{"formula": "P₂Sc₃", "sg": "Pnma, No. 62", "case": "Sb atom occupying a P lattice site (7-fold site), 1 in 16", "xc": "DFT (r2SCAN)", "lattice constant a [Å]": 6.989, "lattice constant b [Å]": 3.790, "lattice constant c [Å]": 14.53, "mean distance from the doped site to its 7 nearest neighbours [Å]": 2.826, "change in volume per atom [%]": 1.828}
{"formula": "chalcopyrite zinc silicon arsenide", "sg": "I-42d, No. 122", "case": "Mg atom occupying a Zn lattice site, 1 in 10", "xc": "hybrid DFT (HSE06)", "lattice constant a [Å]": 5.655, "lattice constant c [Å]": 10.93, "mean distance from the doped site to its 4 nearest neighbours [Å]": 2.565, "change in volume per atom [%]": 0.817}
{"formula": "CuGdO₃", "sg": "R-3c, No. 167", "xc": "DFT (PBEsol)", "lattice constant a [Å]": 5.436, "lattice constant c [Å]": 12.52}
{"formula": "B2 cobalt aluminide", "case": "vanadium atom occupying a Co lattice site, 1 in 16", "xc": "DFT (r2SCAN)", "remark": "doubtful", "lattice constant a [Å]": 2.847, "mean distance from the doped site to its 8 nearest neighbours [Å]": 2.536, "change in volume per atom [%]": 2.590}
{"formula": "Al₈Co₄Cu₃Ir", "sg": "Pmm2, No. 25", "case": "Li atom occupying a Cu lattice site (next to 8 Al, 5 Cu and 1 Ir), 1 in 6", "xc": "DFT (PBEsol)", "lattice constant a [Å]": 2.893, "lattice constant b [Å]": 5.783, "lattice constant c [Å]": 11.65, "mean distance from the doped site to its 14 nearest neighbours [Å]": 2.737, "change in volume per atom [%]": 0.423}
{"formula": "Al₃Mg₂Rh", "sg": "R-3m, No. 166", "case": "Co atom occupying a Rh lattice site, 1 in 4", "xc": "DFT (r2SCAN)", "lattice constant a [Å]": 5.267, "lattice constant c [Å]": 12.34, "mean distance from the doped site to its 6 nearest neighbours [Å]": 2.506, "change in volume per atom [%]": -1.046}
{"formula": "rutile iridium oxide", "case": "Ca atom occupying an Ir lattice site, 1 in 8", "xc": "DFT (r2SCAN)", "lattice constant a [Å]": 4.555, "lattice constant c [Å]": 3.183, "mean distance from the doped site to its 6 nearest neighbours [Å]": 2.166, "change in volume per atom [%]": 3.692}
{"formula": "Ge₅Se₃Sn₂Te₄", "sg": "P1, No. 1", "xc": "DFT (r2SCAN)", "lattice constant a [Å]": 4.143, "lattice constant b [Å]": 4.537, "lattice constant c [Å]": 21.29}
{"formula": "Ba₂O₄V", "sg": "P2₁/c, No. 14", "case": "As atom occupying an O lattice site (site 4 of 4), 1 in 16", "xc": "hybrid DFT (HSE06)", "lattice constant a [Å]": 6.170, "lattice constant b [Å]": 7.672, "lattice constant c [Å]": 12.15, "mean distance from the doped site to its nearest neighbour [Å]": 2.261, "change in volume per atom [%]": 6.433}
{"formula": "Ca₅GaGe₂", "sg": "I4/mcm, No. 140", "case": "Sb atom occupying a Ge lattice site, 1 in 8", "xc": "DFT (r2SCAN)", "lattice constant a [Å]": 7.755, "lattice constant c [Å]": 15.12, "mean distance from the doped site to its nearest neighbour [Å]": 2.687, "change in volume per atom [%]": 1.123}
{"formula": "AgAu", "sg": "P-6m2, No. 187", "case": "Cd atom occupying an Au lattice site, 5.56% Cd", "xc": "DFT (r2SCAN)", "remark": "doubtful: differences from other cells or methods may come from unequal k-meshes, smearings or other settings", "lattice constant a [Å]": 2.907, "lattice constant c [Å]": 4.794, "change in volume per atom [%]": 0.756}
{"formula": "N₅Zr₄", "sg": "C2/m, No. 12", "xc": "DFT (r2SCAN)", "lattice constant a [Å]": 10.78, "lattice constant b [Å]": 3.224, "lattice constant c [Å]": 8.120, "density [g/cm³]": 6.073, "mean distance to the nearest neighbour [Å]": 2.157, "β of the conventional cell [°]": 122.6}
{"formula": "CdSSeZn", "sg": "P-4m2, No. 115", "case": "P atom occupying a S lattice site, 1 in 8", "xc": "DFT (r2SCAN)", "lattice constant a [Å]": 4.032, "lattice constant c [Å]": 11.78, "mean distance from the doped site to its 4 nearest neighbours [Å]": 2.415, "change in volume per atom [%]": -0.034}
{"formula": "Cu₃PSe₄ (copper selenophosphate)", "sg": "Pmn2₁, No. 31", "case": "Rh atom occupying a Cu lattice site (site 1 of 2), 1 in 12", "xc": "DFT (r2SCAN)", "lattice constant a [Å]": 7.784, "lattice constant b [Å]": 6.567, "lattice constant c [Å]": 6.425, "mean distance from the doped site to its 4 nearest neighbours [Å]": 2.402, "change in volume per atom [%]": 0.636}
{"formula": "YF₃ (yttrium fluoride)", "sg": "Pm-3m, No. 221", "xc": "DFT (PBEsol)", "lattice constant a [Å]": 4.331, "density [g/cm³]": 2.983, "mean distance to the nearest neighbour [Å]": 2.165, "mean distance from Y to its 6 nearest neighbours [Å]": 2.165, "measured": "YF3 (orthorhombic YF3 type, Pnma): density = 5.069 g/cm³ (X-ray density, X-ray diffraction)"}
{"formula": "tetragonal scheelite BVO", "case": "Cr atom occupying a vanadium lattice site, 1 in 4", "xc": "DFT (r2SCAN)", "lattice constant a [Å]": 5.115, "lattice constant c [Å]": 11.64, "mean distance from the doped site to its 4 nearest neighbours [Å]": 1.707, "change in volume per atom [%]": -0.091}
{"formula": "CoHfInIr", "sg": "F-43m, No. 216", "case": "Zn atom occupying a Co lattice site, 1 in 8", "xc": "DFT (PBEsol)", "remark": "doubtful", "lattice constant a [Å]": 6.352, "mean distance from the doped site to its 8 nearest neighbours [Å]": 2.791, "change in volume per atom [%]": 0.917}
{"formula": "Rb6HgS4", "sg": "P63mc", "case": "Br substituting for S (8-fold site), 1 in 16", "xc": "DFT (r2SCAN)", "lattice constant a [Å]": 10.51, "lattice constant c [Å]": 8.020, "mean distance from the doped site to its nearest neighbour [Å]": 3.332, "change in volume per atom [%]": 2.096}
{"formula": "Cu₇NiZn₄", "sg": "P-1, No. 2", "case": "Pt atom occupying a Cu lattice site (next to 7 Cu, 2 Ni and 3 Zn), 1 in 14", "xc": "DFT (r2SCAN)", "lattice constant a [Å]": 4.516, "lattice constant b [Å]": 5.139, "lattice constant c [Å]": 6.799, "mean distance from the doped site to its 12 nearest neighbours [Å]": 2.608, "change in volume per atom [%]": 1.590}
{"formula": "ScO", "sg": "P63/mmc", "case": "Cl substituting for O, 1 in 18", "xc": "DFT (r2SCAN)", "lattice constant a [Å]": 3.138, "lattice constant c [Å]": 5.402, "mean distance from the doped site to its 6 nearest neighbours [Å]": 2.418, "change in volume per atom [%]": 3.174}
{"formula": "Be₂SeTe", "sg": "P-4m2, No. 115", "case": "Sb atom occupying a Se lattice site, 1 in 16", "xc": "hybrid DFT (HSE06)", "lattice constant a [Å]": 3.836, "lattice constant c [Å]": 5.377, "mean distance from the doped site to its 4 nearest neighbours [Å]": 2.441, "change in volume per atom [%]": 0.820}
{"formula": "FrLiMgTe₂", "sg": "I-4m2, No. 119", "xc": "hybrid DFT (HSE06)", "lattice constant a [Å]": 4.667, "lattice constant c [Å]": 15.99}
{"formula": "GeN₂OSi", "sg": "Pc, No. 7", "case": "Se atom occupying an O lattice site (next to 1 Ge and 1 Si), 1 in 8", "xc": "hybrid DFT (HSE06)", "lattice constant a [Å]": 5.136, "lattice constant b [Å]": 8.179, "lattice constant c [Å]": 5.769, "mean distance from the doped site to its 2 nearest neighbours [Å]": 2.237, "change in volume per atom [%]": 2.470}
{"formula": "Ir4Co5", "sg": "I4/mmm", "xc": "DFT (r2SCAN)", "lattice constant a [Å]": 7.824, "lattice constant c [Å]": 3.668, "density [g/cm³]": 15.73, "mean distance to the nearest neighbour [Å]": 2.538, "shortest distance between two atoms [Å]": 2.465}